DFT results

low-density amorphous InGaZnO$_{4}$ (5.53 g/cm³), In atom (bonded to 5 O at 2.10 to 2.24 Å), defect-free, quenched sample 5; LAK on r²SCAN geometries (remark: such values missed their lab check, which had only other elements; a learned potential made the glass); quadrupole coupling C_Q of ¹¹⁵In -142 MHz